Computed values

crystal; symmetry; system; functional; remark; result
Na2HgSnSe4; I-42m; -; PBEsol; -; "Voigt–Reuss–Hill shear modulus 10.23 GPa; Hill Young's modulus EH 27.28 GPa; single-crystal elastic constant C11 35.33 GPa; single-crystal elastic constant C12 27.76 GPa; single-crystal elastic constant C13 12.53 GPa"
FePt6Au; P4/mmm; -; MACE-MPA-0 (machine-learned potential); -; "Voigt–Reuss–Hill shear modulus 66.65 GPa; Hill Young's modulus EH 182.0 GPa; single-crystal elastic constant C11 282.3 GPa; single-crystal elastic constant C12 195.3 GPa; single-crystal elastic constant C13 193.8 GPa; single-crystal elastic constant C33 293.9 GPa"
Zr2CoSi2; Immm; -; PET-OMat-S (machine-learned potential); -; "Voigt–Reuss–Hill shear modulus 95.25 GPa; Hill Young's modulus EH 235.5 GPa; ν (Hill average) 0.236; longitudinal sound speed in the polycrystalline material 6.677 km s⁻¹; polycrystalline shear wave velocity 3.925 km s⁻¹; Debye temperature ΘD from the average sound velocity 514.2 K"
Cd2ZnTe3; P3m1; -; Stillinger-Weber (force field); -; "Voigt–Reuss–Hill shear modulus 20.20 GPa; Hill Young's modulus EH 52.97 GPa; single-crystal elastic constant C11 79.93 GPa; single-crystal elastic constant C12 34.48 GPa; single-crystal elastic constant C13 29.58 GPa; single-crystal elastic constant C33 73.90 GPa"
ordered AlAs0.8Sb0.2; Imm2; -; PET-MAD-S 1.6 (machine-learned potential); -; "Voigt–Reuss–Hill shear modulus 37.10 GPa; Hill Young's modulus EH 93.11 GPa; ν (Hill average) 0.255; calculated Vickers hardness (empirical relation) 5.602 GPa; longitudinal sound speed in the polycrystalline material 5.429 km s⁻¹; polycrystalline shear wave velocity 3.114 km s⁻¹"
Mn2Co3Pt4Ni3; P2/m; -; MACE-MPA-0 (machine-learned potential); -; "Voigt–Reuss–Hill shear modulus 92.74 GPa; Hill Young's modulus EH 240.5 GPa; ν (Hill average) 0.297; longitudinal sound speed in the polycrystalline material 4.949 km s⁻¹; polycrystalline shear wave velocity 2.660 km s⁻¹; Debye temperature ΘD from the average sound velocity 374.9 K"
InAl3STe5; Cm; keeping the InSb3STe5 lattice; r2SCAN+rVV10; doubtful: a control may not isolate what it is meant to, or may not be quite as described; "Voigt–Reuss–Hill shear modulus 11.02 GPa; Hill Young's modulus EH 26.64 GPa"
Hf2Ir2Co2ZnIn; P-4m2; -; PET-OMat-S (machine-learned potential); -; "Voigt–Reuss–Hill shear modulus 61.68 GPa; Hill Young's modulus EH 165.6 GPa; single-crystal elastic constant C11 278.5 GPa; single-crystal elastic constant C12 89.88 GPa; single-crystal elastic constant C13 154.6 GPa; single-crystal elastic constant C33 222.8 GPa"
9R perovskite BaSiO3; -; -; PBEsol; -; "Voigt–Reuss–Hill shear modulus 92.92 GPa; Hill Young's modulus EH 230.2 GPa; single-crystal elastic constant C11 271.8 GPa; single-crystal elastic constant C12 97.03 GPa; single-crystal elastic constant C13 45.47 GPa"
SnGe2Si13; P-42m; -; PBEsol; -; "Voigt–Reuss–Hill shear modulus 56.15 GPa; Hill Young's modulus EH 138.3 GPa; single-crystal elastic constant C11 142.5 GPa; single-crystal elastic constant C12 57.79 GPa; single-crystal elastic constant C13 57.48 GPa"
CuAlSnSe4; Imma; -; MACE-MPA-0 (machine-learned potential); -; "Voigt–Reuss–Hill shear modulus 26.37 GPa; Hill Young's modulus EH 68.75 GPa; ν (Hill average) 0.303; longitudinal sound speed in the polycrystalline material 4.124 km s⁻¹; polycrystalline shear wave velocity 2.191 km s⁻¹; Debye temperature ΘD from the average sound velocity 257.5 K"
InGa5BSb7; R3m; -; PET-OMAD-S (machine-learned potential); -; "Voigt–Reuss–Hill shear modulus 25.36 GPa; Hill Young's modulus EH 65.24 GPa; single-crystal elastic constant C11 85.46 GPa; single-crystal elastic constant C12 32.28 GPa; single-crystal elastic constant C13 29.55 GPa; single-crystal elastic constant C33 105.3 GPa"
In4Ga2N3As3; P3m1; -; PET-OMat-S (machine-learned potential); -; "Voigt–Reuss–Hill shear modulus 24.93 GPa; Hill Young's modulus EH 66.88 GPa; single-crystal elastic constant C11 93.11 GPa; single-crystal elastic constant C12 55.32 GPa; single-crystal elastic constant C13 51.46 GPa; single-crystal elastic constant C33 139.1 GPa"
CuSn2Sb3; Cm; -; MACE-MPA-0 (machine-learned potential); -; "Voigt–Reuss–Hill shear modulus 11.15 GPa; Hill Young's modulus EH 30.78 GPa; ν (Hill average) 0.380; longitudinal sound speed in the polycrystalline material 3.167 km s⁻¹; polycrystalline shear wave velocity 1.392 km s⁻¹; Debye temperature ΘD from the average sound velocity 147.3 K"
CaCoC; P4/nmm; -; PET-OMat-S (machine-learned potential); -; "Voigt–Reuss–Hill shear modulus 49.31 GPa; Hill Young's modulus EH 119.6 GPa; single-crystal elastic constant C11 223.8 GPa; single-crystal elastic constant C12 74.38 GPa; single-crystal elastic constant C13 23.04 GPa; single-crystal elastic constant C33 65.96 GPa"
MgAs2O6; P-421m; -; SevenNet-0 (machine-learned potential); -; "Voigt–Reuss–Hill shear modulus 78.39 GPa; Hill Young's modulus EH 199.0 GPa; single-crystal elastic constant C11 178.0 GPa; single-crystal elastic constant C12 105.8 GPa; single-crystal elastic constant C13 109.1 GPa; single-crystal elastic constant C33 342.9 GPa"